crystal  symmetry  system  method  remark  result
isolated neutral Sr–W atom pair  -  lowest electronic state found, relative to the separated-atom limit  scalar-relativistic PBE0  not checked against measurements  interaction energy (0.8 Å apart) 585.6 eV; interaction energy (0.9 Å apart) 362.3 eV; interaction energy (1 Å apart) 227.4 eV
rutile TiO2 supercell (16 formula units) containing 1 oxygen vacancy and 2 Al substituting for Ti  -  coherent (110) epitaxy on SnO2, most stable of the configurations tested, P1, ideal rutile setting with a ≤ b  DFT (LDA)  not checked against measurements; the rutile cell can't hold a distortion that may lower it; for one orientation of the dopants; the cell is polar, so this may be a frozen ferroelectric's response; undoped rutile TiO2 comes out much too soft; includes local shifts around the defects  ionic polarization from formal charges 6.6 μC/cm²
hydrogen-passivated Si0.5Ge0.5(100)-(2×1) surface with a single H on every dimer atom  -  reaction Ge-H* + SiH2Cl2 → Ge-Cl* + SiH3Cl, slab cell with a surface area of 1.22 nm²  HSE06-D3(BJ)//r2SCAN+rVV10  not checked against measurements; one random arrangement of the alloy  reaction energy (from the separated reactants to the adsorbed products) -0.24 eV; reaction energy (from the separated reactants to the separated products) 0.12 eV; desorption energy of the gaseous product 0.35 eV
amorphous indium gallium zinc oxide with an atomic ratio of In:Ga:Zn = 2:1:2  -  O atom (bonded to 1 In, 1 Ga and 1 Zn at 1.86 to 2.18 Å), defect-free, melt-quenched sample 4  LAK on r2SCAN geometries  such values missed their lab check; a learned potential made the glass  quadrupole coupling C_Q of ¹⁷O 4.35 MHz
gas-phase reaction AlBrCl2 → AlCl2 + Br  -  -  a collision-limit estimate on r2SCAN-D4//PBE0-D3(BJ) with Lindemann falloff  not checked against measurements  log10 of an upper bound on the rate constant in s⁻¹ (300 °C, in 100 Pa of N2) -23.2
4H-SiC  P63mc  Bi migration by the vacancy mechanism, path: the lowest for long-range travel within one plane, on Si's site, paired with a vacancy of Si, charge +1  DFT (r2SCAN)  a rival form or path lies close; the supercell may bias an open shell's anisotropy; not checked against measurements  migration barrier at a hydrostatic volume change of -1.5% 6.732 eV; migration barrier at a hydrostatic volume change of +1.5% 6.240 eV; migration barrier at -2% biaxial strain in the (001) plane 7.195 eV; migration barrier at +2% biaxial strain in the (001) plane 5.910 eV; migration barrier at -1% strain under uniaxial stress along [100] in the most favourable orientation 6.630 eV; migration barrier at +1% strain under uniaxial stress along [100] in the most favourable orientation 6.388 eV
the gas-phase dissociation SiMeEt → SiEt + CH3  -  -  PBE0-D3(BJ)//ωB97X-D3(BJ)  not checked against measurements  bond dissociation energy at 0 K 3.06 eV
wurtzite Al0.75Sc0.25N with zirconium substituted on 12.5% of cation sites and a compensating cation-vacancy concentration of 4.17% of cation sites  -  relaxed lattice parameters and positions (zero stress), one Al28Sc12Zr6N48 SQS, no configurational averaging  DFT (LDA)  -  longitudinal sound speed along c at open circuit 8.04 km/s
CH2 on O-precovered Ru(0001) (quarter monolayer, hcp hollows, 2×2 periodicity)  -  0.99 intact molecules per nm²  r2SCAN+rVV10  -  deformation energy of the surface 0.22 eV; deformation energy of the adsorbate 0.64 eV; interaction energy of the deformed adsorbate and surface -5.13 eV; nonlocal dispersion term of the adsorption energy -0.21 eV; zero-point energy change on adsorption 0.14 eV; highest harmonic wavenumber of the adsorbate 3054 cm-1
SiOCH, modeled as methylated amorphous SiO2 with 2.8 Si-CH3 and 1.4 OH per nm²  -  reaction O-H* + SiH(NMe2)3 → O-SiH(NMe2)2* + HNMe2 (SiH(NMe2)3 = tris(dimethylamino)silane), slab cell with a surface area of 1.45 nm²  HSE06-D3(BJ)//r2SCAN+rVV10  r2SCAN+rVV10 missed its lab check on barriers; a higher saddle may lie on the way; one patch of a glass that a learned potential made; the slab may have a lower form  activation barrier (from the adsorbed state) 0.53 eV; transition-state energy (relative to the separated reactants) -0.39 eV
one added water molecule (whole or as two hydroxyls) in amorphous In-Ga oxide (In:Ga = 3:1)  -  at a site beside a void where it rests at charge 0 as two hydroxyls, with O bonded to Ga at 2.17 Å, In at 2.21 Å, In at 2.29 Å, and O bonded to In at 2.16 Å, In at 2.19 Å, In at 2.35 Å, Fermi level at the conduction band minimum, against water vapour  DD-PBE0  a learned potential made the glass; not checked against measurements, and a related check on crystals missed; without dispersion; one site in one model  formation energy (charge 0) -1.47 eV
CH3CH(CH2)CH3(a) → CH3C(CH2)CH3(a) + H(a) on IrAl(110)-Al/Ir  -  -  rev-vdW-DF2  not checked against measurements  reaction energy (each species adsorbed separately) -0.58 eV
Mo(110) slab with a p(2×1) array of O adatoms in threefold-coordinated hollows (½ monolayer)  -  O atom (in CH3O3S; bonded to S; accepting an H bond from O) of reacted MeSO3H (split into CH3O3S (on Mo) and H (on O)), surface coverage 0.89 nm⁻²  r2SCAN ΔSCF on r2SCAN+rVV10 geometries  its lab check passed, but had no case like this; other products may be lower  core-level O 1s binding energy (from the Fermi level, calibrated to one measured line) 532.50 eV
the reaction SiH2I2* → SiHI2* + H* on Si-terminated PtSi(011) (axes b < a < c)  -  -  optB88-vdW//rev-vdW-DF2  not checked against measurements  reaction energy (each species adsorbed separately) -1.33 eV
bare TiN (100) substrate  -  C atom (bonded to H, 2 C and Ru, and to Ti of the surface) of intact adsorbed (benzene)(1,3-cyclohexadiene)ruthenium, surface coverage 0.86 nm⁻²  RPBE ΔSCF on r2SCAN+rVV10 geometries  its lab check passed, but had no case like this; partly dissociated, with a bond stretched by over 18%  core-level C 1s binding energy (from the Fermi level, calibrated to one measured line) 284.96 eV
•Si≡C3 defect near the Al2O3/4H-SiC(0001) interface  -  0.8 Å into the 4H-SiC from interface 1, the Si face, (0001), of 4H-SiC against Al2O3, total charge 0, reaction: Si• + H2O → Si-OH + H  hybrid DFT (HSE06)  one path at one site in one model; an end point may not be fully relaxed; not checked against measurements  energy of the initial state relative to the neutral dangling bond alone and H2O in the gas 0.08 eV